First-principles data

Task: estimate the DFT (LDA) result for KGeF2Cl in P21/m (remark: doubtful).
Answer: CBM effective mass 2.84 m0

Task: estimate the DFT-HSE06 result for CdHfN2 in P3m1.
Answer: CBM effective mass 0.25 m0